Calculated properties

intermediate of the gas-phase addition MoO2(acac)2 + BCl3 → MoO(BCl2O)(acac)2Cl, singlet, with both the old and the new bonds; acac: acetylacetonate by ωB97X-D3(BJ) -> B-Cl distance (bond that the reaction breaks) 2.03 Å, B-Cl Mayer bond order (bond that the reaction breaks) 0.61, Mo-Cl distance (bond that the reaction forms) 2.53 Å, Mo-Cl Mayer bond order (bond that the reaction forms) 0.73, B-O distance (bond that the reaction forms) 1.42 Å, B-O Mayer bond order (bond that the reaction forms) 1.04
the transition state of the gas-phase ligand exchange HfCl4 + BBr3 → HfBrCl3 + BBr2Cl, singlet path, step 1 of 2 by ωB97X-D3(BJ) -> B-Cl distance (bond that the reaction forms) 2.44 Å, B-Cl Mayer bond order (bond that the reaction forms) 0.33
SnH$_2$Cl$_2$ + BH$_3$ → SnH$_3$Cl + BH$_2$Cl TS (ligand exchange, gas phase), singlet PES by ωB97X-D3(BJ) -> B-Cl distance (forming bond) 2.01 Å, B-Cl Mayer bond order (forming bond) 0.68
RuHCl$_3$ + BH$_3$ → RuH$_2$Cl$_2$ + BH$_2$Cl TS (ligand exchange, gas phase), step 2 of 2 along the triplet reaction coordinate by ωB97X-D3(BJ) -> B-Cl distance (bond that the reaction forms) 1.92 Å, B-Cl Mayer bond order (bond that the reaction forms) 0.82